Calculated properties

[LAK] dolomite CaMgC2O6 in R-3 (remark: doubtful: it includes the strain energy of another functional's geometry): mixing enthalpy with respect to R-3c CaCO3 and R-3c MgCO3 = -7.463 meV/atom